Simulation summary

compound	symmetry	functional	energy of formation [eV per atom]
lanthanum copper oxyselenide	#129	vdW-DF-cx	-2.09